Calculated properties

GGA-PBEsol gives fluorite-type Ga2Pt (at 6 gigapascals) a mean free path l_e of conduction electrons at 300 K of 7.811 nm.
GGA-PBEsol predicts that bcc vanadium ((110) in-plane biaxial strain of -0.75%) has a mean free path l_e of conduction electrons at 300 K of 1.616 nm.
GGA-PBEsol gives B1 lutetium monosulfide a mean free path l_e of conduction electrons at 300 K of 4.479 nm.
GGA-PBEsol predicts that hexagonal niobium diboride has a mean free path l_e of conduction electrons at 300 K of 7.683 nm.